DFT results

reactant complex of the gas-phase ligand exchange YCp3 + Al(CH3)3 → Y(CH3)Cp2 + Al(CH3)2Cp, total electron spin 0
functional: ωB97X-D3(BJ)
scissile Y–C bond distance: 2.66 Å
Mayer bond order of the Y–C bond broken in the reaction: 1.31
scissile Al–C bond distance: 1.96 Å
Mayer bond order of the Al–C bond broken in the reaction: 1.06
d(Y–C) for the bond formed by the reaction: 5.67 Å
yttrium-carbon bond order from Mayer analysis for the bond that the reaction forms: 0.00

zinc-blende InSb [F4̄3m, cubic], Ba incorporated on the In sublattice (Ba_In)
functional: DD-RSH-CAM + a hydrogenic model with r2SCAN's band mass
remark: an unsure finite-size correction; not converged with the cell's size; spin-orbit coupling matters here, and is left out; this method missed its lab check
(0/+) donor level above the valence band: 0.44 eV
(0/+) donor level below the conduction band: 0.00 eV

(101̄4) surface of NiCl₂, reaction Ni* + 2 Cl* + 2 CH3COOH(g) → Ni vacancy + Ni(CH3COO)2(g) + 2 HCl(g) at a top Ni atom (originally bonded to 5 Cl), 1.44 nm^2 surface supercell
functional: HSE06-D3(BJ)//r2SCAN+rVV10
remark: r2SCAN+rVV10 missed its lab check on which materials etch; a structure isn't fully relaxed; another spin state is close in energy
overall reaction energy per removed atom: 3.71 eV

SiBrCl₃* ⟶ SiBrCl₂* + Cl* on the Si-terminated ZrSi₂(021) surface (c < a < b)
functional: RPBE//rev-vdW-DF2
remark: DFT didn't follow the whole path
apparent activation barrier, referenced to the gas-phase reactant: 0.87 eV

As₂Se₃ in non-crystalline form, one HF molecule
functional: r2SCAN+rVV10
remark: not checked against measurements; a learned potential made the glass
energy of solution at the energetically preferred site (w.r.t. the free gas, negative means bound, median of 5 model cells): -0.53 eV
dissolution energy at the most favorable site including zero-point energy (referenced to the free gas, negative for binding, median across 5 cells): -0.49 eV

the aqueous oxidation of the Si-Si bond of Si(OH)-Si at a corner of a ten-atom cage cut from silicon and capped with H, as on a (111) face (a cluster model of silicon) by H2O2 with NH3, 3 further explicit waters, etchant at 1 mol/L, its parts already together, multistep oxidation
functional: ωB97M-V/SMD//B3LYP-D4
remark: this method missed its lab check; rough, as its top isn't a saddle
maximum Gibbs energy rise from the reactants or any minimum to a later transition state at 25 °C: 59.3 kJ mol⁻¹
per-bond log10 TST rate (rate in s⁻¹) for 1 M preassociated etchant at T = 25 °C: 2.4

θ-TaN(0001), with a full layer of NH in the places of the next N, Hf atom (in C6H18HfN3; bonded to 3 N, and to 3 N of the surface) of the adsorbed product of the step N-H* + Hf(NMe2)4 → N-Hf(NMe2)3* + HNMe2, coverage 1.12 per nm²
functional: RPBE ΔSCF on r2SCAN+rVV10 geometries
remark: its lab check passed, but had no case like this; an idealized termination; the program warned about the relaxation's electronic state; the slab is probably too thin, so it may be 0.4 eV off; its calibration, in a metal, may not carry over; the product may have lower forms; less sure for a transition metal in a compound
Hf 4f7/2 core-level binding energy (CLBE, Fermi-level reference, aligned to one measured peak): 14.98 eV

a bilayer of GaSe-type Ga2SeTe (Se-Ga-Ga-Te from the bottom) on ZrSe2 in AbC AccA stacking, sites lettered from the bottom, anions in capitals, strained to a common lattice
functional: r2SCAN+rVV10
remark: not checked against measurements
energy of the valence band top at the Gamma point measured from the vacuum level above: -5.115 eV
fraction of the VBM state localized on layer 1 from the bottom: 0.00 %
fraction of the VBM state localized on layer 2 from the bottom: 100 %
EC(M) − E_vac,top: -4.742 eV
layer 1 contribution to the CBM (layers counted from the bottom): 99 %
layer 2 contribution to the CBM (layers counted from the bottom): 1 %

Sn_Ga with added F near the a-Al₂O₃/a-InGaZnO₄ interface, depth in a-InGaZnO₄ = 0.6 Å, relative to interface 1
functional: TASK
remark: one site in one model; one charge is only metastable; the passivant doesn't stay bonded at the defect; includes a wider rearrangement of the stack; its depth differs with its charge; the same calculation in HSE06 missed its lab check
+1/0 trap level above the valence band edge of amorphous InGaZnO₄: -1.98 eV

amorphous SiO₂ with 4.1 OH/nm², band of the symmetric C-H stretch of CH3 bonded to Si (2 modes per cell) at the reacting site after the step O-H* + SiMe3(OMe) → O-SiMe2(OMe)* + CH4, supercell cross-section 1.5 nm²
functional: rev-vdW-DF2
remark: not checked against measurements; one small patch, and a learned potential made the glass; the product may have lower forms
out-of-plane IR intensity per cell: 0.8 km/mol

monoclinic HfO2 [P21/c], Os on Hf's site, charge +3, spin 1/2, about C1 symmetry, nucleus: Os with 7 O at 1.83 to 2.16 Å, part of the defect and with the most spin
functional: DD-PBE0 on HSE06 geometries
remark: transition-metal guests' couplings missed their lab check; the orbital term is left out, and may be large; the isotropic part lacks core polarization
dipolar hyperfine coupling constant T of ¹⁸⁹Os (A∥ = A_iso + 2T): 79.4 MHz

2H-AlN, complex of Hf incorporated on the Al sublattice and an Al vacancy (Hf_Al–V_Al), charge -1, spin 1/2, about C1 symmetry, nucleus: Al with 4 N at 1.88 to 1.90 Å, 4.6 Å from the atom with the most spin
functional: HSE06
remark: the isotropic part lacks core polarization
smallest-magnitude principal component of A(²⁷Al): 4.36 MHz
aluminum-27 A-tensor principal value ranked second by magnitude: 4.39 MHz
²⁷Al principal hyperfine constant Aii (largest in magnitude): 7.64 MHz

adsorbate-free Ru (0001) facet, C atom (in C7H9; bonded to 2 H and 2 C) of the adsorbed product of the step Ru(EtCp)2 → Ru(EtCp)* + EtCp*, surface coverage 0.99 nm⁻²
functional: r2SCAN on r2SCAN+rVV10 geometries
remark: the product may have lower forms
C Bader charge (ground state): 0.04 e
Bader charge of C with the core hole (hole charge included): -1.07 e
core-hole-induced increase in the adsorbate's Bader electron count (overestimates CT): 0.68

bare β-Si3N4(0001), reaction HfCl4 → HfCl3* + Cl* (dissociative adsorption), 1.50 nm² cell
functional: r2SCAN+rVV10
remark: this method missed its lab check on barriers; a higher saddle may lie on the way; other bonds change too; the saddle covers only a later part of the step; the saddle covers only part of the step
backward reaction barrier: 2.14 eV

an N dangling bond (backed by two Al and one Ga) with added F near the interface of SiO2 on the polar faces of Al0.25Ga0.75N, 1.0 Å into the Al0.25Ga0.75N from interface 2, the N face, (000-1), of Al0.25Ga0.75N against SiO2
functional: r²SCAN
remark: one site in one model; the site was built around H, so may be tight; a lower structure may be missing; the passivant doesn't stay bonded at the defect; the defect moves or rebonds away from this site; not checked against measurements
F binding energy at fixed charge state q = -1 (free-atom reference, positive = bound): 2.13 eV
energy cost of removing the bound F as a free atom with EF at mid-gap of Al₀.₂₅Ga₀.₇₅N: 2.13 eV
binding energy relative to an isolated F atom with the Fermi level at the conduction band minimum of Al₀.₂₅Ga₀.₇₅N (positive = bound): 3.26 eV

Ir(111) (clean surface), ordered monolayer of the carboxylic acid C7H5F9O2 (R-COOH → RCOO* + ½ H2, R = 1H,1H,2H,2H-perfluorohexyl), molecules packed at 2.62 per nm², 1 to a cell
functional: BEEF-vdW on rev-vdW-DF2 geometries
remark: not checked against measurements; a thicker slab probably binds a little more strongly
ΔE_rxn per molecule (vs uncoated surface + gas, negative if favourable): -0.90 eV